First-principles data

compound	symmetry	case	theory	remark	surface formation energy [J/m^2]
La6RhCo2	P-31m	(11-20) surface, 10.4 Å film	PET-OMat-S (machine-learned potential)	-	0.7
(100)-oriented MgLaPt surface	P4/nmm, No. 129	10.5 Å slab	MACE-MPA-0 (machine-learned potential)	-	0.8
(010)-oriented Mn3Ru2CoAs3 surface	Amm2, No. 38	5.5 Å slab	MACE-MPA-0 (machine-learned potential)	-	1.3
(010)-oriented IrP2 surface	P2_1/c, No. 14	14.5 Å slab	r²SCAN+D3(BJ)-ATM	-	2.1
(101)-oriented Ti3PdNi2 surface	P4/mmm, No. 123	10.8 Å slab	vdW-DF2	doubtful: it includes the strain energy of another functional's geometry	1.7
Li2O	P42/mnm	(110) surface, 9.1 Å film	rigid-ion Morse (force field)	-	0.6
(100)-oriented Sc4CNO2 surface	I4/mmm, No. 139	11.2 Å slab	DFT (LDA)	doubtful: it includes the strain energy of another functional's geometry	1.4
(110)-oriented Hf3MnIr2 surface	P4/mmm, No. 123	9.2 Å slab	DFT-r2SCAN	-	1.7